Computed values

CuZnIn (F-43m); SCAN; density of states within about 0.2 eV of the Fermi level 0.312 states/eV per atom; mean Fermi velocity 13.40 10⁵ m/s
ordered Zr0.5Ti0.5Al3 (P-6m2, No. 187); r2SCAN; density of states within about 0.2 eV of the Fermi level 0.566 states/eV per atom